Calculated properties

B3LYP-D4/C-PCM run on second intermediate in the aqueous cleavage of the Si-O bond of Si(OH)2F-OSiH3 (a cluster model of SiO2) by water, 1 further explicit water, in pure water, associative path; at this point: adduct (remark: a structure keeps a stray imaginary mode) finished: Si-O distance (bond to the leaving group) = 1.909 Å
B3LYP-D4/C-PCM run on the third intermediate in the aqueous cleavage of the Si-O bond of SiF2-O in the ring SiF2O(SiH2O) (a cluster model of strained SiO2) by H3PO4, 3 further explicit waters, etchant at 1 mol/L, associative path; at this point: adduct finished: Si-O distance (bond to the leaving group) = 1.822 Å